We ran DFT-PBE on Sc5InN6 (Cmmm) (+3% shear strain between [100] and [001]) and found that its mean distance to the nearest neighbour is 2.244 Å, its shortest distance from In to its first shell of neighbours is 2.276 Å and its longest distance from In to its first shell of neighbours is 2.358 Å. We ran DFT (r2SCAN) on ZrTa4C5 (C2/m, no. 12) (+1.6% equibiaxial strain in (001)) and found that its calculated band gap is 0.00 eV. We ran DFT-PBEsol on InGaAsSb (Pmm2, no. 25) (-0.8% equibiaxial strain in (100)) and found that its volume is 28.1 Å³/atom. When HgPbBi2 (P4/mmm) is calculated with DFT-PBEsol, the density of states within about 0.2 eV of the Fermi level is 0.527 states/eV per atom and the mean Fermi velocity is 9.798 10⁵ m/s.